Within r²SCAN, tetragonal Al₄Ni₁₅Hf (#123) is found to have a DOS at E_F of 0.55 per eV per atom.
Within r²SCAN, tetragonal Sn₃IrNi₄La₂ (#115) is found to have a DOS at E_F of 0.82 per eV per atom.
Within r²SCAN, PtAlTeO6 (P42nm) is found to have a DOS at E_F of 0.26 per eV per atom.
trigonal In₂Cu₃NiHf₂ (#156) was studied in r²SCAN, where its DOS at E_F equals 0.34 per eV per atom.
Within r²SCAN, CaScAl (P63/mmc) is found to have a DOS at E_F of 0.22 per eV per atom.
Within r²SCAN, Fe6Zn2C (P4/mmm) is found to have a DOS at E_F of 0.59 per eV per atom.
tetragonal Ru₂CoY₃ (#123) was studied in r²SCAN, where its DOS at E_F equals 0.47 per eV per atom.
cubic Al₃Ta₃C (#227) was studied in r²SCAN, where its DOS at E_F equals 0.39 per eV per atom.
rhombohedral AuLa₆N (#148) was studied in r²SCAN, where its DOS at E_F equals 0.69 per eV per atom.
orthorhombic Ti₄LaN₆ (#63) was studied in r²SCAN, where its DOS at E_F equals 0.22 per eV per atom.
Within r²SCAN, cubic NiCoMnGe (#216) is found to have a DOS at E_F of 0.25 per eV per atom.
Within r²SCAN, monoclinic SnCo (#12) is found to have a DOS at E_F of 0.44 per eV per atom.
Within r²SCAN, tetragonal Rh₂KP₂ (#139) is found to have a DOS at E_F of 0.27 per eV per atom.
tetragonal NiFeNb₆ (#139) was studied in r²SCAN, where its DOS at E_F equals 0.84 per eV per atom.
YMnAl (Imma) was studied in r²SCAN, where its DOS at E_F equals 0.79 per eV per atom.
Sr2YRh4Sb3 (P-4m2) was studied in r²SCAN, where its DOS at E_F equals 0.49 per eV per atom.